[r²SCAN+rVV10] wurtzite CdSe (P6_3mc), Al atom occupying a Cd lattice site: shortest Al–Se bond length, q = +1 = 2.42 Å, off-center displacement of Al (charge state +1) = 0.01 Å
[HSE06] 2H-MoSe2, interstitial Al atom: shortest Al–Se bond length, q = +3 = 2.51 Å, shortest Al–Se bond length, q = +2 = 2.54 Å
[HSE06] 2H-WSe2 (P63/mmc), interstitial Al: shortest Al–Se bond length, q = +3 = 2.51 Å, shortest Al–Se bond length, q = +2 = 2.55 Å, shortest Al–Se bond length, q = +1 = 2.58 Å